At the HSE06 on r2SCAN geometries level, a Zn atom (bonded to 4 O at 1.90 to 2.18 Å) in amorphous Ga-Zn oxide (Ga:Zn = 1:1) (defect-free, quenched sample 4) (remark: such values missed their lab check; a learned potential made the glass) shows a C_Q(⁶⁷Zn) of -35.2 MHz.
At the HSE06 on r2SCAN geometries level, a Zn atom (bonded to 4 O at 1.93 to 2.13 Å) in amorphous Ga-Zn mixed oxide with a molar Ga-to-Zn ratio of 1:2 (defect-free, quenched sample 4) (remark: such values missed their lab check; a learned potential made the glass) shows a C_Q(⁶⁷Zn) of 17.1 MHz.
According to DFT (r2SCAN), a Zn atom (bonded to 4 O; 3.38 Å from the defect) at interstitial H (charge +1; as a hydroxyl; nearest metals Zn at 2.3 Å, Zn at 2.4 Å, Zn at 2.5 Å, Zn at 2.5 Å and Zn at 2.8 Å) in amorphous In-Zn mixed oxide with a molar In-to-Zn ratio of 1:5 (remark: such values missed their lab check; a learned potential made the glass) has a C_Q(⁶⁷Zn) of 13.9 MHz and an EFG asymmetry parameter η of 0.86.
At the LAK on r2SCAN geometries level, a Zn atom (bonded to 4 O; 3.59 Å from the defect) at an O vacancy (charge +2; the missing O was bonded to 3 In and 1 Ga; nearest metals In at 2.2 Å, In at 2.3 Å, In at 2.5 Å, Ga at 2.6 Å and Ga at 3.1 Å) in amorphous InGaZnO_x (In/Ga/Zn molar ratio 2/1/3) (remark: such values missed their lab check; a learned potential made the glass; the sign means little, as η is near 1) shows a C_Q(⁶⁷Zn) of 16.7 MHz.
At the DFT (r2SCAN) level, a Zn atom (bonded to 4 O at 1.93 to 2.00 Å) in amorphous Ga-Zn oxide (Ga:Zn = 1:5) (defect-free, quenched sample 4) (remark: such values missed their lab check; a learned potential made the glass) shows a C_Q(⁶⁷Zn) of -16.1 MHz and an EFG asymmetry parameter η of 0.78.
According to LAK on r2SCAN geometries, a Zn atom (neighbours O at 1.94, 2.03, 2.08, 2.11 and 2.16 Å; nearest metal Zn at 2.68 Å; 2.79 Å from the defect) at interstitial H (charge +1; as a hydroxyl; nearest metals Zn at 2.2 Å, In at 2.5 Å, In at 2.7 Å, Zn at 2.8 Å and Zn at 2.9 Å) in amorphous In-Zn mixed oxide with a molar In-to-Zn ratio of 1:2 (remark: such values missed their lab check; a learned potential made the glass) has a C_Q(⁶⁷Zn) of -14.3 MHz and an EFG asymmetry parameter η of 0.78.
According to HSE06 on r2SCAN geometries, a Zn atom (bonded to 5 O; 3.64 Å from the defect) at interstitial H (charge -1; as H on metal; nearest metals Zn at 1.6 Å, Zn at 1.7 Å, Zn at 2.7 Å, In at 2.9 Å and Zn at 3.2 Å) in amorphous In-Zn oxide (In:Zn = 1:3) (remark: such values missed their lab check; a learned potential made the glass; usually not the lowest form at this charge; includes a lasting rearrangement of the glass) has a C_Q(⁶⁷Zn) of 28.9 MHz.
According to DFT (r2SCAN), a Zn atom (bonded to 4 O; 2.43 Å from the defect) at an O vacancy with one H 3.8 Å away (charge -1; as H on metal; the missing O was bonded to 1 In, 1 Ga and 2 Zn; the metals nearest to the vacant site are Zn at 1.6 Å, In at 1.6 Å, Zn at 2.1 Å, Zn at 2.4 Å and Ga at 2.9 Å) in amorphous InGaZnO_x (In/Ga/Zn molar ratio 1/1/4) (remark: such values missed their lab check; a learned potential made the glass; it may ionize in a larger cell; metals trap two of the electrons, and in HSE06 such forms are almost never as stable as charge +1) has a C_Q(⁶⁷Zn) of 31.5 MHz and an EFG asymmetry parameter η of 0.55.
According to DFT (r2SCAN), a Zn atom (bonded to 3 O; to 4 O without the defect; 1.80 Å from the defect) at an O vacancy (charge 0; the missing O was bonded to 4 Zn; nearest metals Zn at 1.6 Å, Zn at 1.8 Å, Zn at 1.9 Å, Zn at 2.6 Å and Ga at 3.5 Å) in amorphous InGaZnO_x (In/Ga/Zn molar ratio 1/3/6) (remark: such values missed their lab check; a learned potential made the glass) has a C_Q(⁶⁷Zn) of 16.9 MHz and an EFG asymmetry parameter η of 0.72.
At the LAK on r2SCAN geometries level, a Zn atom (bonded to 4 O; 3.97 Å from the defect) at interstitial H (charge -1; as a hydroxyl; nearest metals Zn at 2.5 Å, Ga at 2.5 Å, Zn at 2.6 Å, Ga at 2.7 Å and Zn at 2.8 Å) in amorphous InGaZnO_x (In/Ga/Zn molar ratio 1/1/2) (remark: such values missed their lab check; a learned potential made the glass; metals trap two of the electrons, and in HSE06 such forms are almost never as stable as charge +1; includes a lasting rearrangement of the glass) shows a C_Q(⁶⁷Zn) of 12.9 MHz.
According to LAK on r2SCAN geometries, a Zn atom (bonded to 3 O; to 4 O without the defect; 2.53 Å from the defect) at an O vacancy with one H 3.7 Å away (charge -1; as H on metal; the missing O was bonded to 1 In and 2 Zn; the metals nearest to the vacant site are In at 1.7 Å, Zn at 1.8 Å, Zn at 1.9 Å, Zn at 2.5 Å and Zn at 3.2 Å) in low-density amorphous InGaZnO4 (5.24 g/cm³) (remark: such values missed their lab check; a learned potential made the glass; metals trap two of the electrons, and in HSE06 such forms are almost never as stable as charge +1) has a C_Q(⁶⁷Zn) of 50.8 MHz.
According to HSE06 on r2SCAN geometries, a Zn atom (bonded to 4 O; 3.92 Å from the defect) at interstitial H (charge -1; as H on metal; nearest metals Zn at 1.7 Å, In at 2.1 Å, In at 2.2 Å, In at 3.0 Å and In at 3.0 Å) in amorphous In-Zn mixed oxide with a molar In-to-Zn ratio of 2:1 (remark: such values missed their lab check; a learned potential made the glass; usually not the lowest form at this charge) has a C_Q(⁶⁷Zn) of 22.8 MHz.